DFT results

Crystal & Symmetry & System & Method & Remark & Result \\
\hline
w-AlN & - & N_Al defect, charge +2, atom: N with 4 N at 1.57 to 1.58 Å, part of the defect & PBEsol ΔSCF on r2SCAN geometries & such values missed their lab check & change in nitrogen 1s binding energy from its perfect-crystal value 8.41 eV \\
amorphous SiO2 with 4.1 Si-CH3 per nm² & - & N atom (in a molecule with no bond to the surface; bonded to 2 H and C) of intact adsorbed aniline, coverage 0.69 per nm² & r2SCAN ΔSCF on r2SCAN+rVV10 geometries & not checked against measurements; one small patch, and a learned potential made the glass & N 1s core-level shift (CLS) referenced to N bonded to 2 H and C in a free aniline molecule -1.64 eV; initial-state part of the N 1s shift (relative to N bonded to 2 H and C in gaseous aniline) -0.53 eV; final-state (screening) part of the N 1s shift (relative to N bonded to 2 H and C in gaseous aniline) -1.11 eV \\
wurtzite GaN & P63mc & Mo_Ga defect, charge +3, atom: N with 1 Mo at 1.87 Å and 3 Ga at 2.08 Å, 1.9 Å from the defect & PBEsol ΔSCF on r2SCAN geometries & such values missed their lab check; less sure, as charge may have moved towards the hole & change in nitrogen 1s binding energy from its perfect-crystal value 1.93 eV \\
SiO2 on Si3N4 (model 2) & - & N atom (bonded to 3 Si at 1.62 to 1.75 Å; 1.6 Å from the defect's centre; 6.2 Å into the amorphous Si3N4 from the interface) at a Si dangling bond (backed by three N) (charge +1; 6.4 Å into the amorphous Si3N4 from the interface) in a stack & PBEsol ΔSCF on HSE06 geometries & atoms' shifts narrowly missed their lab check; one small model of the interface & N 1s CLS vs. mean BE inside defect-free a-Si3N4 0.89 eV; N 1s initial-state shift with respect to the average binding energy in the interior of the amorphous Si3N4 without the defect 0.76 eV; total minus initial-state N 1s BE shift, both measured from the mean line inside the amorphous Si3N4 with the defect absent 0.13 eV \\
Si4O5N2/Si(001) & - & N atom (bonded to 3 Si at 1.74 to 1.79 Å; 2.6 Å from the defect's centre; 0.3 Å into the amorphous Si4O5N2 from the interface) at an O vacancy (charge 0; 2.7 Å into the amorphous Si4O5N2 from the interface) in a stack & r2SCAN ΔSCF on HSE06 geometries & atoms' shifts narrowly missed their lab check; one small model of the interface & N 1s CLS vs. mean BE inside defect-free a-Si4O5N2 -0.69 eV \\
adsorbate-free (111) surface of CoSi2 with Si/Co/Si as its top three atomic layers & - & N atom (bonded to 2 C and Sn) of intact adsorbed Sn(NMe2)4, areal coverage of 0.91 per square nanometer & PBEsol ΔSCF on r2SCAN+rVV10 geometries & not checked against measurements; partly dissociated, with a bond stretched by over 18%; at best metastable, as a reacted form is lower; the hole is probably overscreened in this small cell; a charge-transfer final state, so the main line may lie higher & ΔBE(N 1s) relative to N bound to 2 C and Sn in TDMASn vapor after adding the pre-adsorption work function φ -0.02 eV \\
InGaZnO4 & P2/m & (F_O + N_O) complex, Ga and Zn ordered in rows, charge 0, on the O site with 2 Ga at 1.88 to 2.15 Å and 2 Zn at 1.97 Å and the O site with 2 Ga at 1.89 to 1.90 Å and 2 Zn at 1.99 to 2.34 Å, atom: N with 2 Ga at 1.86 to 1.90 Å and 2 Zn at 1.96 to 2.02 Å, part of the defect & HSE06 ΔSCF on r2SCAN geometries & such values missed their lab check & ΔE_B(N 1s) relative to N_O (q = -1) 0.75 eV \\
a-Si3N4 with 4.3 NH2 sites and 4.3 NH sites per nm² of surface & - & N atom (bonded to 2 C and Sn; one of 3 alike) of intact adsorbed Sn(NMe2)4, areal coverage of 0.86 per square nanometer & r2SCAN ΔSCF on r2SCAN+rVV10 geometries & not checked against measurements; one small patch, and a learned potential made the glass; the surface is metastable, as it has a lower form; partly dissociated, with a bond stretched by over 18%; a bond of the surface opens & ΔE_B(N 1s) vs. gas-phase Sn[N(CH3)2]4 (N bonded to 2 C and Sn) -0.94 eV; ΔBE_initial(N 1s) vs. N bonded to 2 C and Sn in Sn(NMe2)4(g) 0.03 eV; final-state (screening) part of the N 1s shift (relative to N bonded to 2 C and Sn in gaseous Sn(NMe2)4) -0.97 eV \\
cubic BN & - & (C_B + H_i) complex, charge 0, atom: N with 1 H at 1.27 Å and 3 B at 1.47 Å, 1.3 Å from the defect & PBEsol ΔSCF on r2SCAN geometries & such values missed their lab check & change in nitrogen 1s binding energy from its perfect-crystal value -2.20 eV \\
hydroxylated monoclinic HfO2 (-111) facet with 2.3 terminal OH and 2.3 μ-OH groups per nm² & - & N atom (bonded to 2 C and Hf, and to Hf of the surface; one of 2 alike) of intact adsorbed Hf(NEtMe)4, areal coverage of 0.76 per square nanometer & PBEsol ΔSCF on r2SCAN+rVV10 geometries & not checked against measurements & N 1s binding energy shift vs. N bound to 2 C and Hf in gaseous TEMAH -0.13 eV \\
bare C54-TiSi2(001) & - & N atom (in C12H29N3Ta; bonded to C and Ta) of reacted Ta(NtBu)(NEt2)3 (split into C12H29N3Ta (on Si and Ti) and C4H10N (on Si and Ti)), coverage 0.64 per nm² & RPBE ΔSCF on r2SCAN+rVV10 geometries & not checked against measurements; the thin slab distorts; the surface is metastable, as it has a lower form; other products may be lower & core-level N 1s binding-energy shift (relative to N bonded to C and Ta in gaseous Ta(NtBu)(NEt2)3, after adding the adsorbate-free surface's work function) -1.23 eV \\
pristine RuAl (110) facet & - & N atom (bonded to N and O) of intact adsorbed N2O, areal coverage of 1.00 per square nanometer & RPBE ΔSCF on r2SCAN+rVV10 geometries & not checked against measurements; at best metastable, as a reacted form is lower & core-level N 1s binding-energy shift (relative to N bonded to N and O in gaseous N2O, after adding the adsorbate-free surface's work function) -8.43 eV \\
bare α-Al2O3 (0001) substrate & - & N atom (bonded to H and 2 C) of intact adsorbed pyrrole, areal coverage of 0.73 per square nanometer & HSE06 ΔSCF on r2SCAN+rVV10 geometries & not checked against measurements & core-level N 1s binding-energy shift (relative to N bonded to H and 2 C in gaseous pyrrole) -0.26 eV \\
pristine monoclinic ZrO2(-111) & - & N atom (in C6H18N3Zr; bonded to 2 C and Zr) of reacted Zr(NMe2)4 (split into C6H18N3Zr (on O and Zr) and C2H6N (on Zr)), areal coverage of 0.75 per square nanometer & HSE06 ΔSCF on r2SCAN+rVV10 geometries & not checked against measurements; other products may be lower & binding-energy shift of the N 1s photoelectron peak relative to the N site bonded to 2 C and Zr in the gas-phase TDMAZ precursor -0.02 eV \\
clean Co(0001) & - & N atom (in N2; bonded to N, and to Co of the surface) of reacted N2O (split into N2 (on Co) and O (on Co)), areal coverage of 1.19 per square nanometer & RPBE ΔSCF on r2SCAN+rVV10 geometries & not checked against measurements; other products may be lower & N 1s core-level shift vs. N-bonded N in gaseous N2O (adsorbate-free surface work function added to the binding energy) -3.47 eV \\
Si3N4/Al0.25Ga0.75N (polar faces) & - & N atom (bonded to 1 H at 1.02 Å, 1 Al at 1.92 Å and 2 Ga at 1.94 to 1.97 Å; 3.5 Å from the defect's centre; 0.8 Å into the Al0.25Ga0.75N from the interface at the N face (000-1) of Al0.25Ga0.75N) at an N vacancy (charge +3; 2.3 Å into the amorphous Si3N4 from the interface at the N face (000-1) of Al0.25Ga0.75N) in a stack & PBEsol ΔSCF on HSE06 geometries & atoms' shifts narrowly missed their lab check; one small model of the interface; includes a wider rearrangement of the stack & N 1s BE shift vs. the same atom without the defect 0.73 eV; N 1s binding-energy shift excluding final-state screening, vs. the same atom with no defect 0.70 eV; final-state contribution to the N 1s core-level shift relative to the same atom without the defect 0.03 eV \\